Calculated properties

At the rev-vdW-DF2 level, a 3-atom Mo cluster on bare AlN(10-10) (unreacted with the surface) (remark: the same calculation in r2SCAN+rVV10 missed its lab check) shows an energy of the heaped or upright form less the flat-lying form of 1.23 eV.
According to HSE06+D3(BJ)//r2SCAN+rVV10, the clean GaN(10-10) surface with an adsorbed W_4 cluster (unreacted with the surface) (remark: the same calculation in r2SCAN+rVV10 missed its lab check; rests on an intact structure that is metastable against reacting with the surface; the flat form isn't level) has an energy of the heaped or upright form less the flat-lying form of 1.02 eV.
At the r2SCAN+rVV10 level, a 3-atom Ta cluster on bare Si(100), with buckled dimers (p(2×2)) (unreacted with the surface) (remark: this method missed its lab check; an atom lies within the surface; rests on an intact structure that is metastable against reacting with the surface; the flat form isn't level) shows an energy of the heaped or upright form less the flat-lying form of 1.78 eV.
According to PBEsol, a 5-atom ruthenium cluster adsorbed on θ-TaN(0001) whose next N sites are all filled by NH (unreacted with the surface) (remark: the same calculation in r2SCAN+rVV10 missed its lab check; an idealized termination) has an energy of the heaped or upright form less the flat-lying form of -5.25 eV.
At the PBEsol level, a 5-atom W cluster on Ti(0001) (unreacted with the surface) (remark: the same calculation in r2SCAN+rVV10 missed its lab check; the program warned about an electronic state; the slab's magnetism may be an artefact) shows an energy of the heaped or upright form less the flat-lying form of 0.81 eV.
At the rev-vdW-DF2 level, a 6-atom Rh cluster on bare wurtzite ZnO(10-10) (unreacted with the surface) (remark: the same calculation in r2SCAN+rVV10 missed its lab check; rests on an intact structure that is metastable against reacting with the surface; the flat form isn't level) shows an energy of the heaped or upright form less the flat-lying form of -0.54 eV.
At the PBEsol level, a 4-atom Ag cluster on Ru(0001), with a full layer of H in fcc hollows (unreacted with the surface) (remark: the same calculation in r2SCAN+rVV10 missed its lab check) shows an energy of the heaped or upright form less the flat-lying form of -0.22 eV.
According to r2SCAN+rVV10, the clean MgO(100) surface with an adsorbed Ni_3 cluster (unreacted with the surface) (remark: this method missed its lab check) has an energy of the heaped or upright form less the flat-lying form of -0.26 eV.
According to HSE06+D3(BJ)//r2SCAN+rVV10, monolayer WS2 with an adsorbed Mo_2 cluster (unreacted with the surface) (remark: the same calculation in r2SCAN+rVV10 missed its lab check) has an energy of the heaped or upright form less the flat-lying form of 0.23 eV.
According to HSE06+D3(BJ)//r2SCAN+rVV10, Cu_4 on the (101) surface of α-cristobalite SiO2 bearing 4.9 Cl atoms per nm² (unreacted with the surface) (remark: the same calculation in r2SCAN+rVV10 missed its lab check; rests on an intact structure that is metastable against reacting with the surface; the flat form isn't level) has an energy of the heaped or upright form less the flat-lying form of 0.17 eV.
According to PBEsol, 6-atom Ta cluster on the TiN(111) surface terminated with a monolayer of O substituting for the next N layer (unreacted with the surface) (remark: the same calculation in r2SCAN+rVV10 missed its lab check; a larger cell may hold a lower, longer shape; rests on an intact structure that is metastable against reacting with the surface; an idealized termination) has an energy of the heaped or upright form less the flat-lying form of -2.61 eV.
At the r2SCAN+rVV10 level, Ni2 on S-deficient monolayer MoS2 (freestanding, one S vacancy per 16 top S sites) (unreacted with the surface) (remark: this method missed its lab check; only one of the forms has an atom in the vacancy) shows an energy of the heaped or upright form less the flat-lying form of 2.35 eV.